We ran r2SCAN+rVV10 on tetragonal K4NaCuO2S (space group P4/mmm, no. 123) and found that its mean Bader charge on potassium atoms is 0.77 e, its mean Bader charge on sodium atoms is 0.86 e, its mean Bader charge on copper atoms is 0.31 e, its mean Bader charge on oxygen atoms is -1.35 e and its mean Bader charge on sulfur atoms is -1.56 e.